Calculated properties

Crystal, Symmetry, System, Functional, Remark, Result
monoclinic HfO₂, -, "Zr_Hf-C_O pair, charge +3, at a 3-fold site of O, C1 symmetry, atom: the defect's C, with 2 O, 2 Hf and 1 Zr as neighbours", r2SCAN, -, "largest principal self-force constant with all other atoms frozen 31.4 eV/Å²; on-site IFC (intermediate axis, other atoms fixed) 26.8 eV/Å²; on-site force constant along the softest direction (all other atoms fixed) 10.3 eV/Å²"
4H-SiC, -, "point defect F_C, 4H polytype, charge +1, Cs symmetry, atom: the defect's F, with 2 Si as neighbours", r2SCAN, -, "largest principal self-force constant with all other atoms frozen 10.4 eV/Å²; on-site IFC (intermediate axis, other atoms fixed) 7.81 eV/Å²; on-site force constant along the softest direction (all other atoms fixed) 4.48 eV/Å²"
Si, -, "Cᵢ-In_Si pair, charge -1, Cs symmetry, atom: the defect's C, with 3 Si as neighbours", r2SCAN, -, "largest principal self-force constant with all other atoms frozen 45.3 eV/Å²; on-site IFC (intermediate axis, other atoms fixed) 21.8 eV/Å²; on-site force constant along the softest direction (all other atoms fixed) 1.74 eV/Å²"
β-Si₃N₄, -, "Hᵢ-Ge_Si pair, charge +1, C1 symmetry, atom: the defect's H, with 1 N as neighbours", r2SCAN, -, "largest principal self-force constant with all other atoms frozen 21.2 eV/Å²; on-site IFC (intermediate axis, other atoms fixed) 6.95 eV/Å²; on-site force constant along the softest direction (all other atoms fixed) 6.73 eV/Å²; harmonic ZPE(H) − ZPE(D) 91 meV"
alpha-quartz SiO₂, "P3₂21, No. 154", "V_Si-F_O pair, charge -3, C1 symmetry, atom: the defect's F, with 1 Si as neighbours", r2SCAN, further local modes may be missing, "largest principal self-force constant with all other atoms frozen 38.6 eV/Å²; on-site IFC (intermediate axis, other atoms fixed) 4.01 eV/Å²; on-site force constant along the softest direction (all other atoms fixed) 3.23 eV/Å²"
alpha-Al₂O₃, "R-3c, No. 167", "V_O-C_Al pair, charge +1, C1 symmetry, atom: the defect's C, with 2 O as neighbours", r2SCAN, -, "largest principal self-force constant with all other atoms frozen 39.3 eV/Å²; on-site IFC (intermediate axis, other atoms fixed) 34.8 eV/Å²; on-site force constant along the softest direction (all other atoms fixed) 10.9 eV/Å²"